Calculated properties

r2SCAN + transition-state theory with a kT/h prefactor predicts that an As dangling bond (backed by one Al, one Ga and one In) near the interface of Al2O3 on As-terminated In0.5Ga0.5As(001) (1.0 Å into the In0.5Ga0.5As from interface 2, the lower As-terminated (001) face of In0.5Ga0.5As against Al2O3, total charge 0, reaction: As-H → bare As + H on a nearby anion) (remark: one path at one site in one model; may include a change elsewhere in the stack; more than one step, with one saddle converged; not checked against measurements) has a log10(k_forward [s⁻¹]), ZPE included, at 125 °C of 1.8, a log10(k_forward [s⁻¹]), ZPE included, at 400 °C of 6.6, a decadic logarithm of the ZPVE-corrected rate constant of the reverse reaction in s⁻¹ at 125 °C of 8.2 and a decadic logarithm of the ZPVE-corrected rate constant of the reverse reaction in s⁻¹ at 400 °C of 10.3.
r2SCAN + transition-state theory with a kT/h prefactor gives a Si dangling bond (backed by two Si and one Ge, a model of the Pb1 centre) near the interface of SiO₂ on fully strained Si₀.₇₅Ge₀.₂₅(001) (a∥ = a_Si) (1.0 Å into the Si0.75Ge0.25 from interface 1, total charge 0, reaction: Si-H → bare Si + H on a nearby anion) (remark: one path at one site in one model; the same calculation in HSE06 missed its lab check) a log10(k_forward [s⁻¹]), ZPE included, at 125 °C of -23.3, a log10(k_forward [s⁻¹]), ZPE included, at 400 °C of -8.3, a decadic logarithm of the ZPVE-corrected rate constant of the reverse reaction in s⁻¹ at 125 °C of 9.5 and a decadic logarithm of the ZPVE-corrected rate constant of the reverse reaction in s⁻¹ at 400 °C of 11.1.